DFT results

- Ba₂SrIn₂As₃P (space group Cm): HSE06 energy of mixing from Ba2SrIn2As4 and Ba2SrIn2P4 in the C2/m structure 5.722 meV/atom